Simulation summary

At the GGA-PBEsol level, Mn at the B position in wurtzite BP (P63mc) (1-in-36 replacement) shows a net spin magnetization integrated over the cell of 4 μ_B and a maximum local spin moment of 2.879 μ_B.